Q: What does r2SCAN+rVV10 give for Rb2PtTe2 [Immm]?
A: The average Rb Bader charge is 0.77 e, the average Pt Bader charge is -0.52 e and the average Te Bader charge is -0.51 e.